| crystal | space group | system | functional | remark | result |
|---|---|---|---|---|---|
| In4AsPSb2 | Cm | +2.4% shear strain between [010] and [100] | r2SCAN | without LO-TO splitting | highest-frequency Γ mode without LO–TO splitting 301 cm⁻¹ |
| hexagonal YTeF | P6<sub>3</sub>mc, no. 186 | - | PET-MAD-S 1.6 (machine-learned potential) | - | compression modulus 63 GPa |